{"compound": "LaPdNiSb2", "space_group": "P4/nmm", "system": "(100) face, 6.8 Å film", "method": "r2SCAN meta-GGA", "mean distance to the nearest neighbour [Å]": 2.673, "distance between the film's outermost nuclei [Å]": 5.112, "shortest distance between two atoms [Å]": 2.432}
{"compound": "TbPtP", "space_group": "P-6m2", "system": "(11-20) face, 10.2 Å film", "method": "DFT (PBEsol)", "mean distance to the nearest neighbour [Å]": 2.540, "distance between the film's outermost nuclei [Å]": 8.475, "shortest distance between two atoms [Å]": 2.334}
{"compound": "Ta5Ru", "space_group": "P4/mmm", "system": "(110) face, 4.5 Å film", "method": "DFT (PBEsol)", "surface energy [J/m²]": 2.79}
{"compound": "Hg2Zn3Te5", "space_group": "Cm", "system": "Al substituting for Hg (Al(Hg)) (site 1 of 2), 1 in 6", "method": "HSE06 hybrid DFT", "calculated widest gap near the Fermi level [eV]": 1.179, "calculated gap between filled and empty levels [eV]": 0.000}